DFT results

* gas-phase reaction TeMe(NHtBu) → TeMe + NHtBu: a collision-limit estimate on ωB97M-V//PBE0-D3(BJ) (remark: not checked against measurements; spin-orbit coupling is treated only roughly) log10 of the upper-bound first-order rate constant (s⁻¹) in the high-pressure limit at 200 °C -2.7, log10 of the upper-bound first-order rate constant (s⁻¹) in the high-pressure limit at 300 °C 1.1, log10 of the upper-bound first-order rate constant (s⁻¹) in the high-pressure limit at 400 °C 3.7
* the gas-phase reaction Se(nPr)2 → Se(nPr) + nPr: a collision-limit estimate on ωB97M(2)//PBE0-D3(BJ) (remark: not checked against measurements) log10 of the upper-bound first-order rate constant (s⁻¹) in the high-pressure limit at 200 °C -9.9, log10 of the upper-bound first-order rate constant (s⁻¹) in the high-pressure limit at 300 °C -4.5, log10 of the upper-bound first-order rate constant (s⁻¹) in the high-pressure limit at 400 °C -0.8
* gas-phase reaction Hf(SiCl3)Cl3 → HfCl3 + SiCl3: a collision-limit estimate on CCSD(T)//PBE0-D3(BJ) (remark: not checked against measurements) log10 of the upper-bound first-order rate constant (s⁻¹) in the high-pressure limit at 200 °C -10.2, log10 of the upper-bound first-order rate constant (s⁻¹) in the high-pressure limit at 300 °C -5.0, log10 of the upper-bound first-order rate constant (s⁻¹) in the high-pressure limit at 400 °C -1.3
* gas-phase reaction Hf(NMe2)2 → Hf(NMe2) + NMe2: a collision-limit estimate on ωB97M(2)//PBE0-D3(BJ) (remark: not checked against measurements) log10 of the upper-bound first-order rate constant (s⁻¹) in the high-pressure limit at 200 °C -24.8, log10 of the upper-bound first-order rate constant (s⁻¹) in the high-pressure limit at 300 °C -17.1, log10 of the upper-bound first-order rate constant (s⁻¹) in the high-pressure limit at 400 °C -11.6